{"compound": "bare Ir(111)", "system": "surface Ir atom (bonded to 9 Ir, and to C of the adsorbate; 0.2 Å above the adsorbate-free surface's top heavy atom) beside intact adsorbed CO, coverage 0.98 per nm²", "method": "PBEsol ΔSCF on r²SCAN+rVV10 geometries", "core-level Ir 4f7/2 binding energy (from the Fermi level, calibrated to one measured line) [eV]": 61.01, "core-level Ir 4f7/2 binding-energy shift (relative to the substrate's own line) [eV]": 0.20}